Simulation summary

C16H14IN3S2 (P1), at 6 GPa
functional: r2SCAN+D3(BJ)-ATM
remark: doubtful
harmonic mean of the directional hole effective masses: 5.569 m0